DFT results

Crystal & System & Method & Remark & Result \\
\hline
reaction Hf(CH3O)(MeCp)2(CH3)* + H* → Hf(CH3O)(MeCp)2* + CH4* on Si-terminated HfSi(210) (axes b < c < a) & - & r²SCAN+rVV10//rev-vdW-DF2 & the same calculation in rev-vdW-DF2 missed its lab check & activation barrier from the separately adsorbed reactants 1.90 eV \\
reaction SiN(CH3)2* + H* → HN(CH3)2* + Si* on Sc/Si-terminated ScSi(010) (axes c < a < b) & - & rev-vdW-DF2 & this method missed its lab check; a lower path, on which other bonds change too, may exist & activation barrier from the separately adsorbed reactants 1.84 eV \\
reaction Al(N(CH3)2)3* + Ni(tmeda)Cl2* → Al(N(CH3)2)3Cl* + Ni(tmeda)Cl* on Al-terminated Ni2Al3(10-11) & tmeda: tetramethylethylenediamine & optB88-vdW//rev-vdW-DF2 & the same calculation in rev-vdW-DF2 missed its lab check; only an estimate, as no saddle converged & activation barrier from the separately adsorbed reactants 4.42 eV \\
the reaction Al(N(CH3)2)* + H* → Al* + HN(CH3)2* on Al/Cu-terminated η2-CuAl(001) (axes b < c < a) & - & optB88-vdW//rev-vdW-DF2 & the same calculation in rev-vdW-DF2 missed its lab check; the saddle is only one stage's, and another may be higher; a lower path, on which other bonds change too, may exist; DFT didn't follow the whole path & activation barrier from the separately adsorbed reactants 1.70 eV \\
reaction Rh(C2H4)2(acac)* + H* → Rh(C2H4)2* + Hacac* on Rh(111) precovered with 10.2 H per nm² & 1.57 nm² cell, Hacac: acetylacetone (enol), acac: acetylacetonate & RPBE//rev-vdW-DF2 & only an estimate, as no saddle converged & activation barrier from the separately adsorbed reactants 0.82 eV \\
Mo(acac)2(ad) + H(ad) → Mo(acac)(ad) + acacH(ad) on the (111) face of molybdenum & Hacac: acetylacetone (enol), acac: acetylacetonate & RPBE//rev-vdW-DF2 & a much lower path may exist; only an estimate, as no saddle converged & activation barrier from the separately adsorbed reactants 4.44 eV \\
surface step Si$_2$H$_6$* + I* → SiH$_3$SiH$_2$* + HI* on the Si-terminated NbSi$_2$(10$\bar{1}$2) surface carrying 5.2 preadsorbed I per nm² & 1.53 nm² cell & RPBE//rev-vdW-DF2 & the surface itself rearranges; an adsorbed state may be short-lived; the barrier may be too high, as the path starts above the reactants' lowest state; the layer rearranges into a higher form than its reference, and a lower one may exist & activation barrier from the separately adsorbed reactants 3.52 eV \\
the reaction ZrCpCl3* + SiH3* → ZrCpCl2* + SiH3Cl* on Si-terminated ZrSi2(021) (axes c < a < b) & - & optB88-vdW//rev-vdW-DF2 & the same calculation in rev-vdW-DF2 missed its lab check & activation barrier from the separately adsorbed reactants 1.14 eV \\
reaction Pt(MeCp)(CH3)3* + O* → Pt(cyclo[C(CH2)CHCHCHCH])(CH3)3* + OH* on Pt(111) & - & optB88-vdW//rev-vdW-DF2 & the same calculation in rev-vdW-DF2 missed its lab check & activation barrier from the separately adsorbed reactants 0.78 eV \\
reaction Hf(N(CH3)2)(NH2)(Cp)* + H* → Hf(NH2)(Cp)* + HN(CH3)2* on Hf/N-terminated HfN(100) & - & RPBE//rev-vdW-DF2 & the saddle is only one stage's, and another may be higher; DFT didn't follow the whole path & activation barrier from the separately adsorbed reactants 2.04 eV \\
reaction Ir(hfac)(CO)2* + O* → Ir(CO)2* + CF3C(O)2CHC(CF3)O* on Ir(100) & hfac: hexafluoroacetylacetonate & RPBE//rev-vdW-DF2 & only an estimate, as no saddle converged & activation barrier from the separately adsorbed reactants 1.62 eV \\
surface step SiH$_4$* + I* → SiH$_3$* + HI* on the Si-terminated Mo$_3$Si(110) surface carrying 5.9 preadsorbed I per nm² & 1.35 nm² cell & rev-vdW-DF2 & this method missed its lab check on clean surfaces' barriers & activation barrier from the separately adsorbed reactants 1.05 eV \\
reaction Ni(tmeda)Cl* + Al(C2H5)3Cl* → Ni(tmeda)(C2H5)Cl* + Al(C2H5)2Cl* on Al-terminated NiAl(100) & tmeda: tetramethylethylenediamine & r²SCAN+rVV10//rev-vdW-DF2 & the same calculation in rev-vdW-DF2 missed its lab check; close to its periodic image, so may depend on the cell's size; a much lower path may exist; only an estimate, as no saddle converged; further bonds break past the saddle & activation barrier from the separately adsorbed reactants 2.73 eV \\
reaction NH$_3$* + O* → NH$_2$* + OH* on Ru(10$\bar{1}$5) precovered with 8.9 O per nm² & 1.35 nm² cell & RPBE//rev-vdW-DF2 & the layer rearranges into a higher form than its reference, and a lower one may exist; the search may have missed a lower arrangement of the layer & activation barrier from the separately adsorbed reactants 1.22 eV \\
reaction Cu(hfac)(cod)* + O* → Cu(cod)* + CF3C(O)2CHC(CF3)O* on Cu(111) & cod: 1,5-cyclooctadiene, hfac: hexafluoroacetylacetonate & r²SCAN+rVV10//rev-vdW-DF2 & the same calculation in rev-vdW-DF2 missed its lab check; the saddle is only one stage's, and another may be higher; a lower minimum lies just before the saddle; DFT didn't follow the whole path; the top lies below the separated reactants or products & activation barrier from the separately adsorbed reactants -0.27 eV \\
the reaction Ni(tmeda)(C2H5)Cl* + H* → Ni(tmeda)Cl* + C2H6* on Ni(111) & tmeda: tetramethylethylenediamine & rev-vdW-DF2 & this method missed its lab check; the barrier may be far too high, as the path may not begin at the reactant's lowest pose; only an estimate, as no saddle converged; further bonds break past the saddle & activation barrier from the separately adsorbed reactants 0.50 eV \\
surface reaction SiH$_4$* + Cl* → SiH$_3$* + HCl* on an Si/Ti-terminated C54-TiSi$_2$(131) slab in the a < b < c axis setting & - & optB88-vdW//rev-vdW-DF2 & the same calculation in rev-vdW-DF2 missed its lab check; the path's real top is probably higher; probably too high; only an estimate, as no saddle converged; a reactant or product has no intact minimum & activation barrier from the separately adsorbed reactants 1.90 eV \\
the reaction NH* + O* → OH* + N* on Si/Ti-terminated Ti5Si3(0001) & - & r²SCAN+rVV10//rev-vdW-DF2 & the same calculation in rev-vdW-DF2 missed its lab check; run without spin, with rev-vdW-DF2's change with spin added; the program warned about an electronic state; an adsorbed atom has sunk below the surface; a much lower path may exist & activation barrier from the separately adsorbed reactants 3.53 eV \\
H$_2$O* + Br* → HBr* + OH* on Mo/Si-terminated tetragonal MoSi$_2$(110) & - & optB88-vdW//rev-vdW-DF2 & the same calculation in rev-vdW-DF2 missed its lab check; the top lies below the separated reactants or products & activation barrier from the separately adsorbed reactants 0.88 eV \\
the reaction TiF4* + Al* → TiF3* + AlF* on Al-terminated Al3Ti(110) precovered with 17.1 Al per nm² & 1.4 nm² cell & optB88-vdW//rev-vdW-DF2 & the same calculation in rev-vdW-DF2 missed its lab check on clean surfaces' barriers; the surface itself rearranges; the layer rearranges into a higher form than its reference, and a lower one may exist; a structure isn't fully relaxed; the barrier may be too low, as DFT didn't follow the whole path; DFT didn't follow the whole path & activation barrier from the separately adsorbed reactants 0.14 eV \\
the reaction H2O* + I* → HI* + OH* on Si-terminated Mo5Si3(110) & - & optB88-vdW//rev-vdW-DF2 & the same calculation in rev-vdW-DF2 missed its lab check & activation barrier from the separately adsorbed reactants 1.08 eV \\
reaction of adsorbed H$_2$ with adsorbed O to give adsorbed OH and adsorbed H on the (110) surface of RuAl terminated by both Al and Ru & - & optB88-vdW//rev-vdW-DF2 & the same calculation in rev-vdW-DF2 missed its lab check; DFT didn't follow the whole path & activation barrier from the separately adsorbed reactants 1.35 eV \\
reaction H$_2$* + Cl* → HCl* + H* on Al/Ir-terminated IrAl(110) precovered with 7.8 Cl per nm² & 1.02 nm² cell & r²SCAN+rVV10//rev-vdW-DF2 & the same calculation in rev-vdW-DF2 missed its lab check on clean surfaces' barriers; the layer rearranges into a higher form than its reference, and a lower one may exist & activation barrier from the separately adsorbed reactants 0.90 eV; reverse activation barrier from the separately adsorbed products 1.57 eV \\
the reaction Mo(NH2)Cl5* + H* → Mo(NH2)Cl4* + HCl* on Mo/N-terminated β-Mo2N(001) & - & optB88-vdW//rev-vdW-DF2 & the same calculation in rev-vdW-DF2 missed its lab check; a much lower path may exist; only an estimate, as no saddle converged & activation barrier from the separately adsorbed reactants 1.25 eV \\